Formula & Space group & Theory & Cell length a [Å] & Lattice constant b [Å] & Cell parameter along the c axis [Å] \\
\hline
In$_{4}$Ga$_{2}$N$_{5}$As & P1 & DFT-r2SCAN & 3.488 & 5.869 & 9.433 \\